We ran PBE on Pb5CdTe6 (C2/m) and found that its average volume per atom is 34.3 Å3/atom.

We ran PBEsol+U on rhombohedral Pb2SnTiO6 (R3m) and found that its orientationally averaged effective hole mass (harmonic average) is 0.708 mₑ.